Calculated properties

## an O vacancy with added NH near the interface of amorphous SiO2 on amorphous InGaZnO4 (model 2), 0.4 Å into the amorphous SiO2 from interface 1
HSE06 hybrid DFT results
remark: one site in one model; includes a wider rearrangement of the stack; not checked against measurements
binding energy (positive if bound) relative to a free NH radical (charge 0 before and after): 4.86 eV
binding energy (positive if bound) relative to a free NH radical (Fermi level at the VBM of amorphous InGaZnO4): 1.76 eV
binding energy (positive if bound) relative to a free NH radical (Fermi level at mid-gap of amorphous InGaZnO4): 4.39 eV
binding energy (positive if bound) relative to a free NH radical (Fermi level at the CBM of amorphous InGaZnO4): 4.86 eV